TiMo2AlC2 in P63/mmc / HSE06 hybrid DFT / calculated band-gap energy 0.00 eV
orthorhombic PdRb2Se2 in #71 / PBE0 / calculated band-gap energy 2.47 eV
post-perovskite calcium metastannate / HSE06 hybrid DFT / calculated band-gap energy 4.27 eV; vs measured: CaSnO3 (perovskite, Pnma): optical gap = 4.44 eV
trigonal PdTaTe3S in #156 / r²SCAN+D3(BJ) / calculated band-gap energy 0.00 eV
Cd4SSe3 in Pm, -0.8% biaxial strain in the (001) plane / evGW0@r²SCAN / calculated band-gap energy 1.53 eV
H2HgNCl in Pmma, -0.5% uniaxial strain along [010] / DD-r²SCANH / calculated band-gap energy 5.00 eV
hexagonal copper aluminium disulphide in #194 / GW (G0W0@LDA) / calculated band-gap energy 2.41 eV; vs measured: CuAlS2 (chalcopyrite, I-42d): band gap = 3.5 eV (direct)
rhombohedral Hf2LaNaO6 in #146 / HSE06 hybrid DFT / calculated band-gap energy 5.83 eV
PbSi3CGe3 in Amm2, +2.25% biaxial strain in the (010) plane / DFT-LDA / calculated band-gap energy 0.00 eV
Pd2Te in P63/mmc / HSE06 hybrid DFT / calculated band-gap energy 0.00 eV
SrMgPdSi2 in I-4m2 / r²SCAN+D3(BJ)-ATM / calculated band-gap energy 0.00 eV
tetragonal magnesium dicarbide in #136, +1.6% (110) biaxial strain / HSE06 hybrid DFT / calculated band-gap energy 3.89 eV
monoclinic MoNbSi4 in #12 / AM05 / calculated band-gap energy 0.00 eV
rhombohedral Ga5PAs2Sb2 in #160 / HSE06 hybrid DFT / calculated band-gap energy 0.20 eV
orthorhombic AlGaCuHf in #47 / MS2 / calculated band-gap energy 0.00 eV
Mg2Si in Fm-3m, +3% biaxial strain in the (110) plane, other dimensions held / rSCAN / calculated band-gap energy 0.32 eV; vs measured: unstrained Mg2Si (antifluorite, Fm-3m): band gap = 0.77 eV (0 K, indirect)